Calculated properties

| Formula | Symmetry | Case | Method | Result |
|---|---|---|---|---|
| ordered K0.5Li0.5TlCl4 | I-4 | - | r2SCAN+rVV10 | DOS effective mass md* of the conduction band 0.57 m₀; electron effective density of states (Nc) at 300 K 1.1e+19 per cm³; gap to the next-higher conduction band 0.96 eV; hole mass 5.8 m₀; valence band DOS mass 12 m₀; effective valence band density of states (300 K) 9.9e+20 per cm³ |
| NaIr(SO4)2 | C2/m | 193Ir Mössbauer spectrum | DFT (r2SCAN) | Ir Mössbauer isomer shift with respect to iridium metal -2.84 mm/s |
| Na2ZnF5 | Immm | - | DFT (r2SCAN) | reflectance trough wavelength 560 nm; reflectance at the dip 3 % |
| Mo5GdO8 | P21/c | - | r2SCAN+U | mean Bader atomic volume of gadolinium 16.3 Å³; mean Bader atomic volume of molybdenum 13.1 Å³; mean Bader atomic volume of oxygen 12.0 Å³ |